{"formula": "Y₆As₂Te₃Se", "sg": "C2/m, No. 12", "xc": "r2SCAN+rVV10", "reflectance (450 nm) [%]": 24, "reflectance (550 nm) [%]": 22, "reflectance (633 nm) [%]": 19, "reflectance (650 nm) [%]": 20}
{"formula": "YAu₉Zn₃", "sg": "C2/m, No. 12", "xc": "r²SCAN", "reflectance (450 nm) [%]": 57, "reflectance (550 nm) [%]": 68, "reflectance (633 nm) [%]": 75, "reflectance (650 nm) [%]": 75}
{"formula": "Mo₃PdN", "sg": "Pm3̄m, No. 221", "xc": "r²SCAN", "reflectance (450 nm) [%]": 65, "reflectance (550 nm) [%]": 60, "reflectance (633 nm) [%]": 56, "reflectance (650 nm) [%]": 57}
{"formula": "LaIrSiN", "sg": "P4/nmm, No. 129", "xc": "r²SCAN", "reflectance (450 nm) [%]": 35, "reflectance (550 nm) [%]": 29, "reflectance (633 nm) [%]": 29, "reflectance (650 nm) [%]": 30}
{"formula": "SrPt2In", "sg": "R-3m", "xc": "r²SCAN", "reflectance (450 nm) [%]": 44, "reflectance (550 nm) [%]": 57, "reflectance (633 nm) [%]": 60, "reflectance (650 nm) [%]": 60}
{"formula": "CaLaIrCu", "sg": "Amm2, No. 38", "xc": "r²SCAN", "reflectance (450 nm) [%]": 42, "reflectance (550 nm) [%]": 53, "reflectance (633 nm) [%]": 53, "reflectance (650 nm) [%]": 52}
{"formula": "SrYTe2", "sg": "R-3m", "xc": "r2SCAN+rVV10", "reflectance (450 nm) [%]": 19, "reflectance (550 nm) [%]": 12, "reflectance (633 nm) [%]": 10, "reflectance (650 nm) [%]": 10}
{"formula": "Ti₄GaSnN₂", "sg": "P6̄m2, No. 187", "xc": "r²SCAN", "reflectance (450 nm) [%]": 50, "reflectance (550 nm) [%]": 54, "reflectance (633 nm) [%]": 54, "reflectance (650 nm) [%]": 53}
{"formula": "Hf₂NbB₂", "sg": "P4/mbm, No. 127", "xc": "r²SCAN", "reflectance (450 nm) [%]": 43, "reflectance (550 nm) [%]": 47, "reflectance (633 nm) [%]": 52, "reflectance (650 nm) [%]": 54}
{"formula": "Cu₃Bi", "sg": "P3̄m1, No. 164", "xc": "r2SCAN+rVV10", "reflectance (450 nm) [%]": 56, "reflectance (550 nm) [%]": 66, "reflectance (633 nm) [%]": 76, "reflectance (650 nm) [%]": 77}
{"formula": "Co₂PdGa₃", "sg": "P4/mmm, No. 123", "xc": "r²SCAN", "reflectance (450 nm) [%]": 42, "reflectance (550 nm) [%]": 41, "reflectance (633 nm) [%]": 42, "reflectance (650 nm) [%]": 42}
{"formula": "Ba₃Ca₂Mg₂Au₄", "sg": "P3̄m1, No. 164", "xc": "r²SCAN", "reflectance (450 nm) [%]": 71, "reflectance (550 nm) [%]": 70, "reflectance (633 nm) [%]": 72, "reflectance (650 nm) [%]": 71}
{"formula": "VIr", "sg": "Cmcm, No. 63", "xc": "r²SCAN", "reflectance (450 nm) [%]": 62, "reflectance (550 nm) [%]": 63, "reflectance (633 nm) [%]": 62, "reflectance (650 nm) [%]": 62}
{"formula": "SrAg₂AuIn", "sg": "Imm2, No. 44", "xc": "r²SCAN", "reflectance (450 nm) [%]": 69, "reflectance (550 nm) [%]": 73, "reflectance (633 nm) [%]": 78, "reflectance (650 nm) [%]": 78}
{"formula": "LaNi₆Al₆", "sg": "Immm, No. 71", "xc": "r²SCAN", "reflectance (450 nm) [%]": 48, "reflectance (550 nm) [%]": 51, "reflectance (633 nm) [%]": 57, "reflectance (650 nm) [%]": 58}
{"formula": "CaAu₂In", "sg": "P6₃/mmc, No. 194", "xc": "r²SCAN", "reflectance (450 nm) [%]": 43, "reflectance (550 nm) [%]": 70, "reflectance (633 nm) [%]": 74, "reflectance (650 nm) [%]": 75}
{"formula": "MgAu₆Zn₆", "sg": "P6/mmm, No. 191", "xc": "r²SCAN", "reflectance (450 nm) [%]": 72, "reflectance (550 nm) [%]": 76, "reflectance (633 nm) [%]": 77, "reflectance (650 nm) [%]": 77}
{"formula": "La₃Al₅", "sg": "Cmcm, No. 63", "xc": "r²SCAN", "reflectance (450 nm) [%]": 52, "reflectance (550 nm) [%]": 54, "reflectance (633 nm) [%]": 53, "reflectance (650 nm) [%]": 53}
{"formula": "ZrVIr", "sg": "Amm2, No. 38", "xc": "r²SCAN", "reflectance (450 nm) [%]": 55, "reflectance (550 nm) [%]": 58, "reflectance (633 nm) [%]": 59, "reflectance (650 nm) [%]": 59}
{"formula": "Ca₂Pt₃AlSi₄", "sg": "P4̄m2, No. 115", "xc": "r²SCAN", "reflectance (450 nm) [%]": 34, "reflectance (550 nm) [%]": 48, "reflectance (633 nm) [%]": 59, "reflectance (650 nm) [%]": 60}
{"formula": "Mg₄In₅Al", "sg": "P4/m, No. 83", "xc": "r²SCAN", "reflectance (450 nm) [%]": 87, "reflectance (550 nm) [%]": 87, "reflectance (633 nm) [%]": 85, "reflectance (650 nm) [%]": 85}
{"formula": "SrLaSn₆", "sg": "R3̄m, No. 166", "xc": "r²SCAN", "reflectance (450 nm) [%]": 65, "reflectance (550 nm) [%]": 70, "reflectance (633 nm) [%]": 71, "reflectance (650 nm) [%]": 72}
{"formula": "Zr₄ZnSi", "sg": "P4/mcc, No. 124", "xc": "r²SCAN", "reflectance (450 nm) [%]": 49, "reflectance (550 nm) [%]": 54, "reflectance (633 nm) [%]": 57, "reflectance (650 nm) [%]": 58}
{"formula": "YPd₄Au₅", "sg": "C2/m, No. 12", "xc": "r²SCAN", "reflectance (450 nm) [%]": 50, "reflectance (550 nm) [%]": 56, "reflectance (633 nm) [%]": 58, "reflectance (650 nm) [%]": 58}